Computed values

amorphous SiO2 film surface with an areal OH density of 4.1/nm², reaction O-H* + Ru(tmm)(CO)3 → O-Ru(CO)3(tmm·H)* (Ru(tmm)(CO)3 = tricarbonyl(trimethylenemethane)ruthenium) at a full inhibitor layer of 1,2,4-triazole (bound by triazole + OH* → C2H2N3* + H2O; 3.4 per nm²), less one molecule per cell,, supercell area of 1.45 nm² | r2SCAN+rVV10 (remark: not checked against measurements; one patch of a glass that a learned potential made; the slab has a lower form) | transition-state energy relative to the separated reactants 0.88 eV | ΔE‡ (from the adsorbed state) 1.54 eV | increase in TS energy caused by the inhibitor, relative to the uninhibited surface, each at its best site 0.71 eV | reaction energy from the separated reactants to the adsorbed products -0.37 eV